Calculated properties

InAlAsCl (R3m, rhombohedral) by rev-vdW-DF2 -> formation enthalpy -0.4 eV atom⁻¹
TiWN (P3m1, trigonal) by PET-OMat-S (machine-learned potential) -> formation enthalpy -0.8 eV atom⁻¹
Ca$_{2}$OF$_{2}$ (Cmmm, orthorhombic) by r2SCAN meta-GGA -> formation enthalpy -3.5 eV atom⁻¹
Ba$_{2}$ScTaO$_{6}$ (Pmm2, orthorhombic) by SCAN (remark: doubtful: it includes the strain energy of another functional's geometry) -> formation enthalpy -3.5 eV atom⁻¹
InGa$_{2}$AlSb$_{4}$ (Pm, monoclinic) by DFT (PBEsol) -> formation enthalpy -0.1 eV atom⁻¹
La$_{6}$ZnSnC$_{2}$ (P4/mmm, tetragonal) by DFT (PBEsol) -> formation enthalpy -0.3 eV atom⁻¹
NaCuH$_{2}$S$_{2}$ (Pccm, orthorhombic) by DFT (PBE) -> formation enthalpy -0.4 eV atom⁻¹
ordered Sc$_{0.625}$Al$_{0.375}$N (P$\bar{6}$m2, hexagonal), P-6m2 order with 75% unlike pairs by DFT (PBEsol) -> formation enthalpy -1.6 eV atom⁻¹
mawbyite (H$_{2}$PbFe$_{2}$As$_{2}$O$_{10}$), spins ferromagnetic by DFT-LDA (remark: doubtful: it includes the strain energy of another functional's geometry) -> formation enthalpy -1.3 eV atom⁻¹
TiWCN (R3m, rhombohedral) by PW91 (remark: doubtful: it includes the strain energy of another functional's geometry) -> formation enthalpy -0.7 eV atom⁻¹
HfZrTi$_{2}$Si$_{4}$ (Pm, monoclinic) by DFT (PBEsol) -> formation enthalpy -0.9 eV atom⁻¹
ordered GeS$_{0.25}$Se$_{0.75}$ (Pmmm, orthorhombic) by SCAN -> formation enthalpy -0.2 eV atom⁻¹
HfGeO4 (P2/c) by DFT (PBE) -> formation enthalpy -2.5 eV atom⁻¹
RbMnW2O8 (C2/c) by PBE+U -> formation enthalpy -2.1 eV atom⁻¹
HfZr$_{2}$WC$_{4}$ (Cm, monoclinic) by rev-vdW-DF2 (remark: doubtful: it includes the strain energy of another functional's geometry) -> formation enthalpy -0.8 eV atom⁻¹
TiBiAl2O6 (P4/mmm) by MACE-MPA-0 (machine-learned potential) -> formation enthalpy -2.3 eV atom⁻¹